1. InAlPAs (space group I2₁2₁2₁, orthorhombic): r²SCAN (remark: doubtful) conduction-band effective mass 0.17 m_e